DFT results

crystal, space group, system, functional, remark, result
La2TiGeO7, Cmc21, +3% shear strain between [001] and [100], r2SCAN meta-GGA, -, calculated band gap 2.92 eV
ordered Ta0.5Nb0.5Mo6, R-3, +1.5% equibiaxial strain in (0001), HSE06 hybrid DFT, -, calculated band gap 0.00 eV
GaHf3C2, P63/mmc, -, PET-MAD-S 1.6 (machine-learned potential), -, bulk modulus 162 GPa
TaWIrPt5, Amm2, on the lattice of TaWIrCo5, r²SCAN+rVV10, -, density of states within about 0.2 eV of the Fermi level 0.549 states/eV per atom
Pb6Ir7Y4, Im-3m, -, HSE06 hybrid DFT, -, volume 20.3 Å³/atom
MgCd2Sn2S5, R-3m, -, SevenNet-l3i5 (machine-learned potential), -, shear modulus (Hill average) 22.81 GPa; Young's modulus (Hill average) 61.34 GPa; elastic constant C11 90.87 GPa; elastic constant C12 49.70 GPa; elastic constant C13 52.38 GPa; elastic constant C33 103.4 GPa
LuCaNaH6, P-6, -0.8% equibiaxial strain in (11-20), HSE06 hybrid DFT, doubtful, hole mass (harmonic mean over directions) 1.497 m_e
Ta3TiSi2C6, P3m1, -, HSE06 hybrid DFT, doubtful: it includes the strain energy of another functional's geometry, formation energy -0.07 eV/atom
Li8Pd, I4/mmm, -, r2SCAN meta-GGA, -, density of states within about 0.2 eV of the Fermi level 0.364 states/eV per atom
lithium tetrachlorogallate (LiGaCl4), I-4, -, DFT (PBEsol), -, bulk modulus 5 GPa
Cu4AgIr2, R3m, -, DFT-LDA, -, density of states within about 0.2 eV of the Fermi level 0.633 states/eV per atom
Ga4B3As7, R3m, -1% equibiaxial strain in (0001), HSE06 hybrid DFT, -, calculated band gap 1.11 eV